{"compound": "CH adlayer on the Ir(211) surface", "system": "supercell area of 1.09 nm²", "method": "rev-vdW-DF2", "mean formation energy per adsorbate (12.8 per nm², against CH4(g) and H2(g)) [eV]": 1.02, "mean formation energy per adsorbate (14.6 per nm², against CH4(g) and H2(g)) [eV]": 1.23, "mean formation energy per adsorbate (16.4 per nm², against CH4(g) and H2(g)) [eV]": 1.39}
{"compound": "NbAs (niobium arsenide)", "space_group": "I4₁md", "system": "free-standing (001) slab, 0.59 nm thick,, 4 atomic planes, different top and bottom terminations (top: Nb), ordered array of 8.3 F adatoms per nm² on the upper surface, at 300 K, current flow in the poorer-conducting in-plane ⟨100⟩ direction", "method": "PBEsol on rescaled r²SCAN geometries", "remark": "not checked against measurements; functionals differ widely on its moments", "ballistic conductance per width (Fermi level shifted by -0.2 eV) [G₀/nm]": 2.58, "ballistic conductance per width (Fermi level shifted by -0.1 eV) [G₀/nm]": 2.06, "ballistic conductance per width (Fermi level shifted by +0.1 eV) [G₀/nm]": 2.53, "ballistic conductance per width (Fermi level shifted by +0.2 eV) [G₀/nm]": 2.39}
{"compound": "amorphous In-Ga-Zn oxide (In:Ga:Zn = 1:3:2)", "system": "O atom (bonded to 1 In, 1 Ga and 2 Zn; 3.69 Å from the defect) at an O vacancy holding one H (charge -1; as H on metal; the missing O was bonded to 1 In, 1 Ga and 2 Zn; nearest metals Ga at 1.5 Å, Zn at 1.9 Å, Zn at 2.6 Å, In at 2.7 Å and Ga at 3.6 Å)", "method": "HSE06 on r²SCAN geometries", "remark": "such values missed their lab check; a learned potential made the glass; it may ionize in a larger cell; metals trap two of the electrons, and in HSE06 such forms are almost never as stable as charge +1; the sign means little, as η is near 1", "quadrupole coupling C_Q of ¹⁷O [MHz]": 3.33}
{"compound": "clean Si(001)-2×1, strained by −3.0% in its plane", "system": "reaction C (adatom) + Si (top layer) → C (top layer) + Si (adatom) (an adatom's exchange into the top layer), 2.22 nm² cell", "method": "r²SCAN+rVV10", "remark": "not checked against measurements", "activation barrier [eV]": 1.12, "reverse barrier [eV]": 1.62}